First-principles data

Compound; Case; Method; Remark; Result
solid Hf(C7H7)(C5H5) (C7H7 has SMILES C1=CC=C[CH-]C=C1); molecular crystal, space group Pnma, 4 formula units per primitive cell, hypothetical packing copied from the Zr analogue; rev-vdW-DF2; "this method missed its lab check on differences between like compounds; melting and decomposition are ignored; this method overstates metal-organics' vapor pressures, on average over tenfold; a very soft mode may overstate the entropy and pressure; this functional's sublimation energies depend on the pseudopotentials"; "log10 vapour pressure (Pa) at 25 °C -2.9; log10 vapour pressure (Pa) at 100 °C 0.6; log10 vapour pressure (Pa) at 150 °C 2.3; log10 vapour pressure (Pa) at 200 °C 3.6; sublimation temperature at 1 Torr vapor pressure 417 K"
gas-phase electron-impact dissociative ionization e + SiF2(NCO) → SiF2⁺ + NCO + 2e; -; ωB97M-V//ωB97X-D3(BJ); not checked against measurements; thermodynamic energy threshold E_thr at 0 K 13.56 eV